Computed values

exchange reaction SnH(CH3)3(g) + AlH3(g) → SnH2(CH3)2(g) + AlH2(CH3)(g) | PW6B95-D3(BJ)//ωB97X-D3(BJ) (remark: not checked against measurements) | activation enthalpy at 298 K (from separated reactants, singlet path): 14.4 kJ/mol
gas-phase oxidative addition Mo(EtCp)2 + HCl → MoH(EtCp)2Cl | PW6B95-D3(BJ)//ωB97X-D3(BJ) (remark: the same calculation in ωB97M-V missed its lab check on activation energies) | activation enthalpy at 298 K (from separated reactants, triplet path): -5.7 kJ/mol
dimerized Ge(100) (2×1) fully covered by OH/H pairs, one per dimer, with the OH groups in line along one side of the row, C atom (in CHO; bonded to H and O, and to O of the surface) of reacted CO (turned into CHO2 (with OH from the slab, on Ge)), surface coverage 0.78 nm⁻² | PBEsol ΔSCF on r²SCAN+rVV10 geometries (remark: not checked against measurements; other products may be lower; less sure, as electrons probably drifted into a level that the hole pulls down) | core-level C 1s binding-energy shift (relative to C bonded to O in gaseous CO): -3.89 eV
ordered Hf0.5Zr0.5O2 (Pc, monoclinic), defect pair of a Si-for-Hf substitution and a N-for-O substitution, polar orthorhombic phase, Hf and Zr in alternate (001) planes, charge +2, spin 1/2, on the O site with 2 Hf and 2 Zr at a mean 2.19 Å, about C1 symmetry, nucleus: O with 1 Si at 1.64 Å, 1 Hf at 2.16 Å and 1 Zr at 2.41 Å, 2.54 Å from the atom with the most spin | PBEsol on HSE06 geometries | isotropic ¹⁷O hyperfine coupling a: -4.24 MHz | axial ¹⁷O hyperfine coupling b (A∥ = a + 2b): -3.28 MHz | quadrupole coupling eQVzz/h of ¹⁷O: -3.60 MHz | net spin on the atom (in its Voronoi cell): 0.019 electrons
Ni3Si (Pm-3m, cubic), diffusion of interstitial P, via kick-out of Ni by P, p(P2) = 1 bar, assuming the dilute limit and no compound formation | r²SCAN+rVV10 + harmonic transition-state theory on rescaled r²SCAN geometries and vibrations (remark: not checked against measurements; the small cell strains the interstitial, raising its energy; the small cell strains the saddle, raising its energy; one saddle of the network is mostly a move of host atoms, with an assumed prefactor; one hop wasn't confirmed by a DFT saddle, so a barrier may be higher) | log10 of the permeability in atoms/(m s) (100 °C): -16.4 | log10 of the permeability in atoms/(m s) (400 °C): -1.3 | log10 of the permeability in atoms/(m s) (800 °C): 5.7
TiAlN2 (I41/amd), In migration by the vacancy mechanism, an ordered alloy, on N's site, paired with a vacancy of N | PBEsol on r²SCAN geometries (remark: the same calculation in r2SCAN missed its lab check; an upper bound) | activation energy of diffusion at a fixed vacancy concentration: 2.06 eV
the gas-phase reaction TaCl4(acac) → TaCl3(acac) + Cl, acac: acetylacetonato | CCSD(T)//PBE0-D3(BJ) (remark: the program warned about an electronic state) | bond dissociation enthalpy at 298 K: 360.4 kJ/mol
reactant complex of the gas-phase abstraction MoO2(acac)2 + OH → MoO2(CH3C(O)CHC(CH2)O)(acac) + H2O, doublet; acac: acetylacetonate | ωB97X-D3(BJ) | C-H distance (bond that the reaction breaks): 1.10 Å | C-H Mayer bond order (bond that the reaction breaks): 0.94 | O-H distance (bond that the reaction forms): 3.01 Å | O-H Mayer bond order (bond that the reaction forms): 0.00
the aqueous cleavage of the Si-C bond of Si(OH)F2-CH2SiH3 (a cluster model of SiC or SiCO) by water (helped by ethylenediamine), 3 further explicit waters, etchant at 1 mol/L, an alternative to the lowest path found, associative path | ωB97M-V/SMD//B3LYP-D4 (remark: this method missed its lab check) | Gibbs energy barrier at 25 °C (largest rise from the reactants or any minimum reached first): 131.9 kJ/mol
second intermediate minimum along the reaction coordinate for Si–N scission by H3PO4 in the water-solvated silicon nitride model cluster SiF3-NHSiH3, 2 further explicit waters, etchant at 1 mol/L, associative path; at this point: adduct | ωB97M-V/SMD//B3LYP-D4 | Si-N Wiberg bond order (bond to the leaving group): 0.46 | intrinsic atomic orbital charge on the central Si: 2.02 e | intrinsic atomic orbital charge on the leaving N: -0.95 e | Si-O Wiberg bond order (new bond): 0.64
surface reaction H2O2(ads) → 2 OH(ads) on Rh(111) with 1.9 EtCp per nm² coadsorbed, supercell area of 1.57 nm² | harmonic transition-state theory on RPBE//rev-vdW-DF2 (remark: any barrier to entering the layer is left out) | log10 of the reaction probability per collision from the gas (300 °C, if the layer doesn't block it): -3.7
gas-phase ion-pair formation e⁻ + HfI(NMe2) → HfI⁻ + NMe2⁺ (rearranged) + e⁻ | B2GP-PLYP-D3(BJ)//ωB97X-D3(BJ) (remark: not checked against measurements) | thermochemical threshold energy at 0 K: 9.23 eV
AB-type thermal ALD process for TiSi2 on Si/Ti-terminated C54-TiSi2(131) (axes a < b < c) (A = Ti(N(CH3)2)4, B = SiH3Cl), doses: 10 Pa for 2 s then 100 Pa for 10 s, with 5 s purges | a mean-field microkinetic model on optB88-vdW//rev-vdW-DF2 (worse than guessing on published processes) (remark: this model missed its lab check; the model has no sink for the precursor's carbon, so any that stays limits growth; saturation is unsure, as dense layers rebuild the surface; no growth of TiSi2, with solid SiC favoured; that may be false, as this functional puts deposition too far uphill) | net Si growth per cycle (400 °C): 0.00 atoms/nm² | net Ti growth per cycle (400 °C): 0.00 atoms/nm²
monoclinic ZrO2(010) between TiN(001) electrodes with 5.5 more O per nm², Ti atom (bonded to 5 N at 1.96 to 2.19 Å and 1 Cl at 2.49 Å; bonded to the added Cl; 2.4 Å into the electrode from the electrode's outer plane) at Cl on N's site (in the electrode's outer plane) in a stack | PBEsol ΔSCF on r²SCAN geometries (remark: atoms' shifts narrowly missed their lab check; one small model of the interface) | core-level Ti 2p binding-energy shift (relative to the same atom without the defect): -0.22 eV | initial-state part of the Ti 2p shift (relative to the same atom without the defect): -0.22 eV | final-state (screening) part of the Ti 2p shift (relative to the same atom without the defect): 0.00 eV
HfF4(100) surface, ligand transfer F* + BF2Cl → Cl* + BF3, which hands Cl to a top Hf atom (originally bonded to 6 F), 1.52 nm² supercell | ωB97M-V//r²SCAN+rVV10 (remark: r2SCAN+rVV10 missed its lab check on barriers) | activation barrier (from the adsorbed state): 0.15 eV | transition-state energy (relative to the separated reactants): -0.69 eV | reverse barrier (from the adsorbed products): 0.03 eV
α-cristobalite SiO2(101) at a hydroxyl coverage of 4.9 nm⁻² (one OH per silanol Si), reaction O-Ta(NtBu)(NEtMe)2* + H2O → O-Ta(NtBu)(NEtMe)(OH)* + HNEtMe (co-reactant's ligand exchange; following O-H* + Ta(NtBu)(NEtMe)3 → O-Ta(NtBu)(NEtMe)2* + HNEtMe; the grafted Ta is bonded to one O of the surface), cell area 1.63 nm² | RPBE//r²SCAN+rVV10 (remark: r2SCAN+rVV10 missed its lab check on barriers; a higher saddle may lie on the way; a lower path may exist; the path ends above the lowest product, and the step's own rise may be far lower; the reference surface relaxed to a lower form) | overall barrier (largest rise from any state to a later one, desorption included): 0.61 eV
amorphous In-Ga-O with In:Ga = 1:5, In atom (with a share of the trapped electrons; neighbours O at 2.10, 2.19, 2.23 and 2.28 Å; nearest metal Ga at 2.62 Å; 4.56 Å from the defect) at interstitial H (charge -1; as a hydroxyl; nearest metals Ga at 2.5 Å, Ga at 2.5 Å, Ga at 2.6 Å, Ga at 2.6 Å and Ga at 3.0 Å) | LAK on r²SCAN geometries (remark: such values missed their lab check, which had only other elements; a learned potential made the glass; metals trap two of the electrons, and in HSE06 such forms are almost never as stable as charge +1) | quadrupole coupling C_Q of ¹¹⁵In: 339 MHz | field-gradient asymmetry η: 0.36
Ni3Al (Pm-3m, cubic), aluminum atoms randomly occupying nickel lattice sites, 8% of Ni sites or 5.8 defects per 100 total sites, initial magnetic moments parallel, no phonons, isotropic average | r²SCAN + Kubo-Greenwood on PBEsol geometries (remark: the extrapolation to zero broadening is over 20% unsure; spin-orbit coupling, which is left out, would probably raise it; any ferromagnetism of this host is weak, and may not be real; this functional tends to overestimate metals' moments) | residual resistivity of one spin channel alone (spin parallel to the starting moments): 72 μΩ cm | residual resistivity of one spin channel alone (spin antiparallel to the starting moments): 140 μΩ cm
TiN(100) with one Ti at 0.2 Å depth replaced by Ta | RPBE on rescaled rev-vdW-DF2 geometries (remark: the same calculation in rev-vdW-DF2 missed its lab check on pure metals; reference state: run without spin, though it may be magnetic) | segregation energy (from the like site 4.2 Å deep, negative if this site is favored): -0.26 eV
pre-reaction complex of the gas-phase protonolysis WOF4 + (CH3)2NNH2 → WO(CH3N(CH3)NH)F3 + HF, singlet state | ωB97X-D3(BJ) | entropy at 298 K and 1 bar relative to the separated reactants: -176.2 J/(mol K) | total Hirshfeld charge on the first reactant's atoms: -0.18 e
a single Ga adatom on monolayer 1T-HfS2 | transition-state theory on rev-vdW-DF2 with r²SCAN+rVV10's prefactor (remark: the same calculation in r2SCAN+rVV10 missed its lab check on barriers; only a scale, as the barrier is under 3 kT) | rate per path of hopping in the easiest direction (250 °C): 1.3e+11 s⁻¹ | rate per path of hopping in the easiest direction (400 °C): 2.3e+11 s⁻¹
oxygen vacancy in 2:1:2 amorphous In-Ga-Zn oxide (In:Ga:Zn cation ratio), structure 1, 161 atoms per cell, EF = EC, μ = ½E(O2) | HSE06 (relaxed in HSE06) (remark: a learned potential made the glass; not checked against measurements) | formation energy at the most stable site (charge +2): 1.35 eV
reaction Ru(C2H5)Cp(CO)2* → Ru(C2H5)(CO)2* + (Cp)* on Ru(10-15) precovered with 8.9 NH per nm², supercell area of 1.69 nm² | rev-vdW-DF2 (remark: this method missed its lab check on clean surfaces' barriers; the barrier may be too high, as the path starts above the reactants' lowest state; only an estimate, as no saddle converged; it binds differently on the clean surface; the clean surface's value is doubtful) | energy of the transition state less that on the clean surface, both relative to the gas: 3.83 eV
Ir(111), with a quarter layer of O in fcc hollows (2×2), Cl atom (in Cl4Mo; bonded to Mo, and to Ir of the surface; Cl-Mo 2.81 Å, Cl-surface Ir 2.40 Å) of reacted MoCl5 (split into Cl4Mo (on Ir and O) and Cl (on Ir)), coverage 0.98 per nm² | r²SCAN on r²SCAN+rVV10 geometries (remark: other products may be lower) | Bader charge of Cl (ground state): -0.42 e | Bader charge of Cl (with the core hole, counting its charge): 0.03 e | adsorbate's gain of Bader electrons with the core hole (which overstates the charge transfer): 0.71
bixbyite In2O3, defect pair of a F interstitial and a Mo-for-In substitution, charge +1, spin 1/2, on the In site with 6 O at a mean 2.19 Å, about C1 symmetry, nucleus: F with 1 Mo at 2.07 Å, 2 In at 2.21 to 2.37 Å and 2 O at 2.30 to 2.36 Å, part of the defect, 2.07 Å from the atom with the most spin | hybrid DFT (HSE06) (remark: in a test radical the isotropic part was over 25% off the all-electron value) | isotropic ¹⁹F hyperfine coupling a: 7.87 MHz | axial ¹⁹F hyperfine coupling b (A∥ = a + 2b): 21.6 MHz
GaP, H interstitial, total magnetic moment 1 μB for q = 0 and 0 μB for q = -1, metastable configuration at q = 0 | hybrid DFT (HSE06) (remark: one charge is never the lowest (negative U); other motions may carry the capture; such barriers missed their lab check, and real ones can be far lower) | Marcus capture barrier (electron capture at charge 0): 0.60 eV
Mo(C6H6)(CO)3 adsorbed on the Mo(110) surface precovered with 1.7 × 10^14 C6H6/cm², supercell area of 1.75 nm² | r²SCAN+rVV10//rev-vdW-DF2 (remark: the same calculation in rev-vdW-DF2 missed its lab check on clean surfaces) | adsorption energy (negative if bound): -5.97 eV
HfO2(-111) (monoclinic, clean surface), C atom (bonded to 2 O and C, and to O of the surface) of intact adsorbed CF3COOH, surface coverage 0.76 nm⁻² | r²SCAN ΔSCF on r²SCAN+rVV10 geometries (remark: not checked against measurements; at best metastable, as a reacted form is lower; a bond of the surface opens) | core-level C 1s binding-energy shift (relative to C bonded to 2 O and C in gaseous CF3COOH): -1.59 eV | initial-state part of the C 1s shift (relative to C bonded to 2 O and C in gaseous CF3COOH): 0.51 eV | final-state (screening) part of the C 1s shift (relative to C bonded to 2 O and C in gaseous CF3COOH): -2.10 eV
transition state of the gas-phase silylation Ir(hfac)(CO)2 + SiH4 → Ir(SiH3)(CO)2 + Hhfac, singlet path, step 1 of 2; Hhfac: hexafluoroacetylacetone (enol), hfac: hexafluoroacetylacetonate | ωB97X-D3(BJ) | H-O distance (bond that the reaction forms): 2.46 Å | H-O Mayer bond order (bond that the reaction forms): 0.00
GaN, defect pair of a Sc-for-Ga substitution and an As-for-N substitution, charge +2, spin 1, about Cs symmetry, nucleus: N with 4 Ga at 1.91 to 1.97 Å, 3.23 Å from the atom with the most spin, mean of 4 alike | hybrid DFT (HSE06) | principal ¹⁴N hyperfine value (smallest in size): 0.85 MHz | principal ¹⁴N hyperfine value (middle in size): 1.03 MHz | principal ¹⁴N hyperfine value (largest in size): 8.90 MHz | core-polarization part of the isotropic ¹⁴N hyperfine coupling: -2.74 MHz
the reaction CoCp(CO)2* → Co(cyclo[CCHCHCHCH])(CO)2* + H* on Co/Si-terminated CoSi(100) precovered with 5.1 CH3 per nm², 1.56 nm² cell | r²SCAN+rVV10//rev-vdW-DF2 (remark: the same calculation in rev-vdW-DF2 missed its lab check on clean surfaces' barriers; the slab's lower magnetic state isn't used) | activation barrier from the adsorbed reactant: 0.18 eV | energy of the transition state relative to the gas-phase reactant: -1.69 eV | energy of the transition state less that on the clean surface, both relative to the gas: 0.74 eV
a-Al2O3/a-InGaZnO4 stack, O atom (bonded to 1 Zn at 1.94 Å, 1 Ga at 1.99 Å and 1 In at 2.10 Å; 2.8 Å from the defect's centre; 6.6 Å into the amorphous InGaZnO4 from the other interface) at an O vacancy with added 2 H (charge +4; 6.3 Å into the amorphous InGaZnO4 from the interface) in a stack | PBEsol ΔSCF on HSE06 geometries (remark: atoms' shifts narrowly missed their lab check; one small model of the interface; includes a wider rearrangement of the stack; an unsure alignment; the passivant doesn't stay bonded at the defect) | core-level O 1s binding-energy shift (relative to the same atom without the defect): 0.99 eV | initial-state part of the O 1s shift (relative to the same atom without the defect): 1.05 eV | final-state (screening) part of the O 1s shift (relative to the same atom without the defect): -0.06 eV